Experimentally, ThC (Fm-3m) has a formation enthalpy of -29.6 kcal/mol, or -0.6418 eV/atom (single crystal, 298 K). We ran r²SCAN on rock-salt ThC in Fm-3m and found that its formation energy per atom is -0.41 eV/atom.